| formula | space group | case | functional | remark | result |
|---|---|---|---|---|---|
| (001)-oriented orthorhombic FeRh₂Al₈ surface | Immm | 10.7 Å film | PBEsol+DMFT | not the ground state | largest paramagnetic-state d-shell local moment at long times 0.621 Bohr magnetons; highest instantaneous on-site magnetic moment of the d electrons 1.819 Bohr magnetons; mass enhancement m*/m 1.452 |
| orthorhombic chromium thiochloride (CrSCl) | Pmmn | 2D slab, 1 layer | PBEsol+DMFT | - | largest paramagnetic-state d-shell local moment at long times 3.123 Bohr magnetons; highest instantaneous on-site magnetic moment of the d electrons 3.321 Bohr magnetons |
| CdCu2O3 | P2/m | - | PBEsol+DMFT | - | largest paramagnetic-state d-shell local moment at long times 0.797 Bohr magnetons; highest instantaneous on-site magnetic moment of the d electrons 0.923 Bohr magnetons |
| hexagonal RhAl₃ | P6₃/mmc | - | PBEsol+DMFT | - | largest paramagnetic-state d-shell local moment at long times 0.017 Bohr magnetons; highest instantaneous on-site magnetic moment of the d electrons 1.108 Bohr magnetons; mass enhancement m*/m 1.016 |
| tetragonal TaMoN | P4/nmm | Cr_Mo, 1 in 8 | PBEsol+DMFT | - | largest paramagnetic-state d-shell local moment at long times 0.100 Bohr magnetons; highest instantaneous on-site magnetic moment of the d electrons 1.889 Bohr magnetons |
| RbCrCl3 | C2/c | - | PBEsol+DMFT | not the ground state | largest paramagnetic-state d-shell local moment at long times 3.949 Bohr magnetons; highest instantaneous on-site magnetic moment of the d electrons 4.000 Bohr magnetons |
| (100)-oriented tetragonal K₃NiO₂ surface | P4₂/mnm | 6.0 Å film | PBEsol+DMFT | - | largest paramagnetic-state d-shell local moment at long times 1.044 Bohr magnetons; highest instantaneous on-site magnetic moment of the d electrons 1.202 Bohr magnetons |
| tetragonal TiCu₂Ge | P4/mmm | Si_Ge, 25% Si | PBEsol+DMFT | - | largest paramagnetic-state d-shell local moment at long times 0.177 Bohr magnetons; highest instantaneous on-site magnetic moment of the d electrons 1.656 Bohr magnetons |
| RuRh3Al4 | Pmmm | - | PBEsol+DMFT | - | largest paramagnetic-state d-shell local moment at long times 0.068 Bohr magnetons; highest instantaneous on-site magnetic moment of the d electrons 1.354 Bohr magnetons |
| tetragonal Sc₂FeRuCo₄C₂ | I4/mmm | - | PBEsol+DMFT | - | largest paramagnetic-state d-shell local moment at long times 0.772 Bohr magnetons; highest instantaneous on-site magnetic moment of the d electrons 1.855 Bohr magnetons; mass enhancement m*/m 1.929 |
| (110)-oriented tetragonal Co₂Ni surface | I4/mmm | 6.9 Å film | PBEsol+DMFT | - | largest paramagnetic-state d-shell local moment at long times 1.323 Bohr magnetons; highest instantaneous on-site magnetic moment of the d electrons 1.775 Bohr magnetons; mass enhancement m*/m 2.997 |
| tetragonal FeCo₅Al₄ | P4/mmm | - | PBEsol+DMFT | - | largest paramagnetic-state d-shell local moment at long times 2.511 Bohr magnetons; highest instantaneous on-site magnetic moment of the d electrons 2.738 Bohr magnetons |
| Ni3In | P63/mmc | - | PBEsol+DMFT | - | largest paramagnetic-state d-shell local moment at long times 0.172 Bohr magnetons; highest instantaneous on-site magnetic moment of the d electrons 1.001 Bohr magnetons |
| (110)-oriented tetragonal Rh₅CoAl₄ surface | P4/mmm | 6.3 Å film | PBEsol+DMFT | - | largest paramagnetic-state d-shell local moment at long times 1.878 Bohr magnetons; highest instantaneous on-site magnetic moment of the d electrons 2.039 Bohr magnetons |
| TiMnIrZn | - | (110)-oriented film, about 8 Å thick | PBEsol+DMFT | - | largest paramagnetic-state d-shell local moment at long times 3.452 Bohr magnetons; highest instantaneous on-site magnetic moment of the d electrons 3.602 Bohr magnetons |
| tetragonal Ba₂Ti₅O₉ | P4/mmm | La_Ba, 1 in 4 | PBEsol+DMFT | - | largest paramagnetic-state d-shell local moment at long times 0.202 Bohr magnetons; highest instantaneous on-site magnetic moment of the d electrons 1.444 Bohr magnetons |